Simulation summary

[r²SCAN+rVV10] Sn2Cs3Br5Cl2 (space group I4/mmm, #139): shortest Sn–Cl bond length = 2.72 Å, shortest Sn–Br bond length = 2.89 Å, shortest Cs–Cl bond length = 3.37 Å, shortest Cs–Br bond length = 3.74 Å
[r²SCAN+rVV10] PaGa2NaI8 (space group P2/m, #10): shortest Pa–I bond length = 2.92 Å, shortest Ga–I bond length = 2.95 Å, shortest Na–I bond length = 3.17 Å
[r2SCAN meta-GGA] OsBiRbO6 (space group P312, #149): shortest Os–O bond length = 1.87 Å, shortest Bi–O bond length = 2.26 Å, shortest Rb–O bond length = 2.91 Å
[r2SCAN meta-GGA] AgCrY2C (space group P4/mmm, #123): shortest Cr–C bond length = 1.95 Å, shortest Y–C bond length = 2.51 Å, shortest Y–Ag bond length = 3.18 Å
[r2SCAN meta-GGA] Li2BiPuS4 (space group P2/m): shortest Li–S bond length = 2.74 Å, shortest Pu–S bond length = 2.80 Å, shortest Bi–S bond length = 2.82 Å
[r2SCAN meta-GGA] NbW6Mo3 (space group P21/m): shortest W–Mo bond length = 2.71 Å, NN W–W separation = 2.71 Å, shortest Nb–W bond length = 2.76 Å
[r2SCAN meta-GGA] AlRhFeMn (space group P-4m2, #115): shortest Fe–Al bond length = 2.56 Å, shortest Mn–Fe bond length = 2.56 Å, shortest Mn–Rh bond length = 2.57 Å, shortest Rh–Al bond length = 2.57 Å
[r2SCAN meta-GGA] YBO3 (space group Pnma, #62): shortest B–O bond length = 1.37 Å, shortest Y–O bond length = 2.28 Å
[r2SCAN meta-GGA] Pd4NiMg5 (space group P4/mmm, #123): shortest Mg–Ni bond length = 2.64 Å, shortest Mg–Pd bond length = 2.72 Å
[r²SCAN+rVV10] Ag3K3Sb2 (space group R-3m, #166): shortest Ag–Sb bond length = 2.72 Å, shortest K–Sb bond length = 3.50 Å
[r2SCAN meta-GGA] Zn3Pt2La2 (space group C2/m, #12): shortest Pt–Zn bond length = 2.63 Å, shortest La–Pt bond length = 3.03 Å
[r2SCAN meta-GGA] Ca4Ag2Au5 (space group P2/m): NN Ag–Ag separation = 2.62 Å, shortest Ag–Au bond length = 2.69 Å, NN Au–Au separation = 2.84 Å, shortest Ca–Au bond length = 2.97 Å
[r²SCAN+U] CaCr(PO4)2 (space group P-3): shortest P–O bond length = 1.51 Å, shortest Cr–O bond length = 1.89 Å, shortest Ca–O bond length = 2.72 Å
[r2SCAN meta-GGA] Sc6Sn2B (space group Fm-3m): shortest Sc–B bond length = 2.29 Å, shortest Sc–Sn bond length = 3.24 Å
[r2SCAN meta-GGA] FrAgTl (space group P21/m): NN Ag–Ag separation = 2.90 Å, shortest Ag–Tl bond length = 2.92 Å, shortest Fr–Ag bond length = 3.59 Å
[r2SCAN meta-GGA] Pt3CrY2Si4 (space group P-4m2, #115): shortest Pt–Si bond length = 2.42 Å, shortest Cr–Si bond length = 2.48 Å, shortest Y–Si bond length = 3.11 Å
[r2SCAN meta-GGA] AuMgF6 (space group C2/c, #15): shortest Mg–F bond length = 1.93 Å, shortest Au–F bond length = 1.94 Å
[r2SCAN meta-GGA] Mg3Ca2Sr2 (space group Cmmm, #65): shortest Ca–Mg bond length = 3.44 Å, shortest Sr–Mg bond length = 3.60 Å
[r²SCAN+rVV10] C9H12N2O3S (space group P-1, #2): shortest O–S bond length = 1.52 Å
[r2SCAN meta-GGA] CuPd4Sr2Sb3 (space group P-4m2, #115): shortest Pd–Cu bond length = 2.61 Å, shortest Pd–Sb bond length = 2.61 Å, shortest Sr–Cu bond length = 3.46 Å
[r2SCAN meta-GGA] Sr6Ga5 (space group Immm): shortest Sr–Ga bond length = 3.33 Å
[r²SCAN+rVV10] C20H16Cu2N4O21V8 (space group P-1): shortest H–C bond length = 1.08 Å, shortest N–C bond length = 1.33 Å, shortest V–O bond length = 1.59 Å, shortest Cu–O bond length = 1.93 Å
[r²SCAN+U] Mn3O5F (space group C2/m, #12): shortest Mn–O bond length = 1.87 Å, shortest Mn–F bond length = 2.00 Å
[r2SCAN meta-GGA] FeIr2Si (space group P4/mmm, #123): shortest Ir–Si bond length = 2.47 Å, shortest Ir–Fe bond length = 2.73 Å
[r2SCAN meta-GGA] MnMo2Ti8 (space group C2/m, #12): shortest Ti–Mo bond length = 2.62 Å, shortest Ti–Mn bond length = 2.68 Å
[r²SCAN+rVV10] C20H12Cl2HgN2 (space group P2/c): shortest H–C bond length = 1.08 Å, NN C–C separation = 1.21 Å, shortest N–C bond length = 1.34 Å, shortest Hg–Cl bond length = 2.39 Å
[r²SCAN+rVV10] ZnNaKTe2 (space group C2/c, #15): shortest Zn–Te bond length = 2.65 Å, shortest Na–Te bond length = 3.00 Å, shortest K–Te bond length = 3.47 Å
[r²SCAN+rVV10] PbRb2Sb2 (space group C2/m, #12): NN Sb–Sb separation = 2.88 Å, shortest Pb–Sb bond length = 3.03 Å, shortest Rb–Sb bond length = 3.60 Å, shortest Rb–Pb bond length = 3.73 Å
[r²SCAN+rVV10] MnSbSe2I (space group C2/m): shortest Sb–Se bond length = 2.61 Å, shortest Mn–Se bond length = 2.64 Å, shortest Mn–I bond length = 2.82 Å
[r2SCAN meta-GGA] AlNiFeV (space group F-43m, #216): shortest Fe–Al bond length = 2.49 Å, shortest V–Fe bond length = 2.49 Å, shortest V–Ni bond length = 2.49 Å
[r²SCAN+rVV10] C18H8Cl4O2 (space group C2/c, #15): shortest C–H bond length = 1.08 Å, shortest C–O bond length = 1.21 Å, NN C–C separation = 1.39 Å, shortest C–Cl bond length = 1.74 Å
[r²SCAN+U] V3ZnO8 (space group P21/m, #11): shortest V–O bond length = 1.63 Å, shortest Zn–O bond length = 1.94 Å